Calculated properties

1. As2Se2S [C2/m], electrons: HSE06 + spin-orbit coupling thermoelectric power (TEP) at 900 K with doping of 1e+18 per cubic centimetre -560 uV/K, thermoelectric power (TEP) at 900 K with doping of 1e+19 per cubic centimetre -372 uV/K, thermoelectric power (TEP) at 900 K with doping of 1e+20 per cubic centimetre -190 uV/K, thermoelectric power (TEP) at 900 K with doping of 1e+21 per cubic centimetre -79 uV/K
2. Ca2Fe7O11 [C2/m, monoclinic]: r²SCAN+U formation energy from the elements -1.96 eV per atom
3. Mn(OH)Cl [Pnma, orthorhombic]: r²SCAN+U+rVV10 computed band gap 3.80 eV
4. Sr6P3N [R-3, rhombohedral], conduction electrons: HSE06 + spin-orbit coupling thermoelectric power (TEP) at 600 K with doping of 1e+18 per cubic centimetre -409 uV/K, thermoelectric power (TEP) at 600 K with doping of 1e+19 per cubic centimetre -219 uV/K, thermoelectric power (TEP) at 600 K with doping of 1e+20 per cubic centimetre -75 uV/K
5. orthorhombic yttrium chromite: hybrid DFT (HSE06) optical permittivity ε_opt 4.60, index of refraction 2.14, optical anisotropy Δn 0.034, below-gap reflectance 0.132, electronic dipole polarizability 7.13 Å³ per formula unit
6. alpha-Sr2V2O7 [P-1]: DFT (r2SCAN) (remark: without LO-TO splitting) maximum zone-center phonon frequency (no LO-TO splitting) 948 cm-1
7. CsLuCdTe3 [Cmcm], holes: r²SCAN + spin-orbit coupling maximum power factor divided by relaxation time at 300 K 4.1 ×10¹⁰ W/(m K² s), maximum power factor divided by relaxation time at 600 K 11 ×10¹⁰ W/(m K² s), maximum power factor divided by relaxation time at 900 K 17 ×10¹⁰ W/(m K² s)
8. orthorhombic Y2TiO5 [Pnma, orthorhombic], T = 300 K: DFT (r2SCAN) frequency at 50% cumulative lattice thermal conductivity 62 cm-1, frequency at 90% cumulative lattice thermal conductivity 177 cm-1
9. scheelite-type praseodymium arsenate: DFT (r2SCAN) (remark: 4f levels left out) energy above the hull (EAH) 0.0 meV atom⁻¹, density 5.97 g/cm3
10. ordered W0.25Mo0.75 [P2/m, monoclinic]: PBEsol + spin-orbit coupling dimensionless electron–phonon coupling (EPC) strength λ 0.38, percentage of the electron-phonon coupling constant λ from the three lowest branches 25 %, critical temperature for superconductivity 0.26 K, Tc^aniso 0.35 K, superconducting transition temperature from the McMillan formula 0.29 K, Allen-Dynes superconducting critical temperature 0.29 K
11. Cs2AgNbS4 [Fddd]: r²SCAN and r²SCAN+rVV10 static relative permittivity 6.4
12. Y2Si(PO4)2(P2O7) [P21212]: DFT (r2SCAN) static relative permittivity 6.1